DFT results

Se-doped In2O3 (Ia-3, 4.17% of O sites substituted, 1.9×10²¹ cm⁻³), periodic dopants in the neutral charge state, lattice vectors of the r2SCAN-relaxed undoped host, spin-orbit effects omitted
functional: LAK on r2SCAN geometries
remark: not checked against measurements; other states lie between the host-like edges
energy separation of filled and empty bands in the doped crystal at the calculated k-points: 1.390 eV

AlP:Ge (F-43m, N_Ge = 3.8×10²⁰ cm⁻³, 1.56% of P sites), neutral dopant in a 3m configuration, repeated periodically, cell clamped at the dopant-free r2SCAN lattice, SO coupling ignored
functional: TASK on r2SCAN geometries
remark: not checked against measurements; another form is close in energy, and other methods may prefer it
energy separation of filled and empty bands in the doped crystal at the calculated k-points: 0.371 eV

R3m phase of InGaZnO4 with lead impurities occupying 6.25% of the indium lattice sites (7.7×10²⁰ per cm³), ordered uncharged dopants in a crystal with separate gallium and zinc layers, r2SCAN-optimized lattice of the undoped material, spin-orbit effects ignored
functional: LAK on r2SCAN geometries
remark: not checked against measurements; its carriers are neither clearly free nor bound
energy separation of filled and empty bands in the doped crystal at the calculated k-points: 0.190 eV